Computed values

α-Ga2O3 (R-3c), interstitial Ag by r2SCAN meta-GGA -> d_NN(Ag–O) at q = +4 1.97 Å, d_NN(Ag–O) at q = +3 2.05 Å, d_NN(Ag–O) at q = +2 2.11 Å, d_NN(Ag–O) at q = +1 2.20 Å
bixbyite lanthanum oxide, Ag interstitial by HSE06 hybrid DFT (remark: this charge state isn't settled) -> d_NN(Ag–O) at q = -2 2.79 Å
lead zirconate (PbZrO₃) (Pbam), Ag interstitial by HSE06 hybrid DFT -> d_NN(Ag–O) at q = +3 1.99 Å, d_NN(Ag–O) at q = +1 2.19 Å, d_NN(Ag–O) at q = -1 2.36 Å
YAG (YAG), Ag-for-Y substitution by DD-RSH-CAM (remark: this charge state isn't settled) -> d_NN(Ag–O) at q = +4 1.92 Å, off-center distance of the Ag dopant, charge state +4 0.54 Å, d_NN(Ag–O) at q = +3 2.09 Å, off-center distance of the Ag dopant, charge state +3 0.47 Å
HZO (HfZrO₄) (P2₁), Ag-for-Zr substitution, alloy with an ordered atomic arrangement by HSE06 hybrid DFT -> d_NN(Ag–O) at q = -3 2.20 Å, off-center distance of the Ag dopant, charge state -3 0.11 Å